When a nearest-neighbor Si_Ga–Ti_Ga pair in β-gallium sesquioxide (space group C2/m) (charge +1, spin 1/2, on the Ga site with 4 O at a mean 1.84 Å and the Ga site with 6 O at a mean 2.00 Å, about Cs symmetry, nucleus: Ga with 4 O at 1.83 to 1.87 Å, 3.46 Å from the atom with the most spin, mean of 2 alike) is calculated with PBEsol on HSE06 geometries (remark: rough, as it's sensitive to the k-mesh; the isotropic part lacks core polarization), the ⁶⁹Ga isotropic hyperfine coupling is 5.10 MHz and the dipolar hyperfine coupling T(⁶⁹Ga) (A∥ = A_iso + 2T) is 0.32 MHz.
We ran DD-PBE0 on HSE06 geometries on a nearest-neighbor Mn_Ga–P_N pair in hexagonal gallium mononitride (charge +2, spin 1, about C3v symmetry, nucleus: Ga with 4 N at 1.93 to 1.95 Å, 5.77 Å from the atom with the most spin, mean of 6 alike) (remark: the isotropic part lacks core polarization) and found that its ⁶⁹Ga isotropic hyperfine coupling is 2.03 MHz and its dipolar hyperfine coupling T(⁶⁹Ga) (A∥ = A_iso + 2T) is 0.17 MHz.